Calculated properties

| Compound | Space group | System | Method | Minimum S–S separation [Å] |
|---|---|---|---|---|
| Ga8As7S | P-4m2 | far pair | DFT-PBEsol | 5.685 |